{"formula": "Hf2O6PbSn", "sg": "No. 38", "xc": "r2SCAN", "volume [Å³ per atom]": 14.2}
{"formula": "CaINNa2", "sg": "No. 123", "xc": "PET-MAD-S 1.6 (machine-learned potential)", "volume [Å³ per atom]": 22.6}
{"formula": "O6PbSc2Sr", "sg": "No. 123", "xc": "MACE-MPA-0 (machine-learned potential)", "volume [Å³ per atom]": 14.1}
{"formula": "Ba2O6RuZr", "sg": "No. 225", "xc": "SevenNet-0 (machine-learned potential)", "volume [Å³ per atom]": 14.3}